Computed values

AlAs (aluminum arsenide) by DFT-r2SCAN -> ρ_calc 3.70 g/cm3, cohesive energy per atom 3.86 eV/atom; vs expt.: density = 3.76 g/cm³ (zincblende), cohesive energy = 3.78 eV per atom (bulk 3D crystal)
rock-salt lead(II) sulfide by DFT-r2SCAN -> relative energy of the zinc-blende phase 249 meV atom⁻¹